compound; symmetry; system; functional; remark; result; experimental value
Nb₂₀Co₃Pt₆Al; P2/m, #10; interstitial O (Oᵢ); r²SCAN; -; "binding energy of one added O atom 3.49 eV; volume that one added O atom takes up 6.4 Å³; change of the cell's net moment with one O atom added 0.18 μB"; -
Fe₅RhB₂O₁₂; P2₁/m, #11; -; r²SCAN+U; -; net magnetic moment 0.00 μB/atom; -
fluorite-type LuH2; Fm-3m; -; r²SCAN; -; "density 9.45 g/cm³; cohesive energy 3.76 eV/atom; states at Fermi level 0.182 per eV per atom"; density 9.22 g/cm³ (fluorite)
CaZr₂O₂; R3̄m, #166; -; r²SCAN; -; formation energy -2.41 eV/atom; -
Re₃As₇ (211) surface; Im3̄m, #229; -; r²SCAN; on (211), next to Re; energy of H2's fragments side by side in r2SCAN -0.90 eV; -
Be₂SnSiAs₄; Pc, #7; -; r²SCAN; -; "density 4.69 g/cm³; energy above competing phases 19 meV/atom; cohesive energy 3.62 eV/atom"; -
CuGa3Te5; P213; -; a learned potential, on slabs that it relaxed and DFT didn't; -; "mean surface energy of the equilibrium shape, from slabs that a learned potential relaxed and DFT didn't 0.40 J/m²; share of the equilibrium shape on its main form of face, from slabs that a learned potential relaxed and DFT didn't 77 %; flatness of the equilibrium shape, from slabs that a learned potential relaxed and DFT didn't 1; elongation of the equilibrium shape, from slabs that a learned potential relaxed and DFT didn't 1; sphericity of the equilibrium shape, from slabs that a learned potential relaxed and DFT didn't 0.91"; -
Cs₄In₅TaSe₁₂; I4̄2m, #121; -; HSE06; -; net magnetic moment 0.00 μB/atom; -
Sc₂Zr₅GeSe₁₄; P1̄, #2; -; r²SCAN; -; formation energy -1.51 eV/atom; -
Sr3Bi2O; Cmcm; -; r²SCAN+rVV10; -; formation energy -1.67 eV/atom; -
NaAg3Ge2O6; P1; -; r²SCAN; -; "shear modulus 19 GPa; Young's modulus 52 GPa"; -
Ba7Nb28O43; P2/m; -; r²SCAN; -; "shear modulus 108 GPa; Young's modulus 274 GPa"; -